Calculated properties

crystal  system  functional  remark  result
loss of one H atom from adsorbed N(CH₃)₃ to the W(110) surface, leaving CH₃N(CH₂)CH₃* and H*  -  r2SCAN+rVV10//rev-vdW-DF2  not checked against measurements  ΔEr (each adsorbed species calculated separately) -1.06 eV
porous low-k organosilicate glass (SiCOH) with two methyl groups per three Si atoms (simulated as Si₂₇C₁₈O₄₅H₅₄)  reaction Si-CH3 + H2O → Si-OH + CH4 of one molecule with one Si-CH3 bond, one site picked for a low-lying TS, d(Si–C) = 1.83 Å, attacked Si bound to 3 O + 1 C, leaving C to 3 H + 1 Si, ∠Si–C–X = 110°, 110°, 112°  r2SCAN on r2SCAN+rVV10 geometries  the same calculation in r2SCAN+rVV10 missed its lab check on reaction energies; the glass is a bond-switching model  E_products − E_reactants (free molecule and empty glass as reactants, byproduct removed to the gas phase) -1.19 eV